First-principles data

| Compound | Symmetry | Method | Mean Bader basin volume (V) [Å³] | Mean Bader basin volume (Se) [Å³] |
|---|---|---|---|---|
| vanadium selenide V2Se3 | No. 12 | r2SCAN+rVV10 | 10.5 | 26.7 |